Rh2CuInB [P4/mmm] was studied in r2SCAN meta-GGA, where its interband ε2 (3 eV) equals 13 and its interband ε2 (5 eV) equals 9.1.